LAK on r2SCAN geometries run on low-density non-crystalline InGaZnO4 (mass density 5.53 g/cm³), Ga atom (bonded to 4 O; 3.62 Å from the defect) at interstitial H (charge -1; as a hydroxyl; nearest metals Ga at 2.4 Å, In at 2.8 Å, In at 2.8 Å, Ga at 2.9 Å and Zn at 2.9 Å) (remark: such values missed their lab check; a learned potential made the glass; it may ionize in a larger cell; metals trap two of the electrons, and in HSE06 such forms are almost never as stable as charge +1; includes a lasting rearrangement of the glass; the sign means little, as η is near 1) finished: quadrupole coupling C_Q of ⁷¹Ga = 14.9 MHz
HSE06 on r2SCAN geometries run on amorphous ternary oxide containing indium and gallium in a mole ratio of 1 to 1, Ga atom (bonded to 4 O; 3.98 Å from the defect) at an O vacancy holding one H (charge +1; as H on metal; the missing O was bonded to 2 In and 1 Ga; nearest metals Ga at 1.7 Å, In at 2.1 Å, In at 2.8 Å, Ga at 3.1 Å and Ga at 3.2 Å) (remark: such values missed their lab check; a learned potential made the glass) finished: quadrupole coupling C_Q of ⁷¹Ga = -9.7 MHz
HSE06 on r2SCAN geometries run on a-Ga2O3, Ga atom (bonded to 5 O; to 4 O without the defect; 3.42 Å from the defect) at an O vacancy (charge 0; the missing O was bonded to 3 Ga; nearest metals Ga at 1.2 Å, Ga at 1.9 Å, Ga at 2.5 Å, Ga at 3.3 Å and Ga at 3.4 Å) (remark: such values missed their lab check; a learned potential made the glass; includes a lasting rearrangement of the glass) finished: quadrupole coupling C_Q of ⁷¹Ga = -26.1 MHz